defect complex of an oxygen vacancy and an added hydrogen atom near the a-Al2O3/a-InGaZnO4 heterointerface, depth in a-Al2O3 = 0.4 Å, relative to interface 2 by HSE06 (remark: one site in one model; includes a wider rearrangement of the stack; an unsure charge correction; a lower structure may be missing; the passivant doesn't stay bonded at the defect; binding against interstitial H probably comes from the glass's unlike sites, not an attraction; not checked against measurements) => binding energy (positive if bound) relative to interstitial H 5.2 Å into the amorphous Al2O3 (Fermi level at mid-gap of amorphous InGaZnO4) 0.68 eV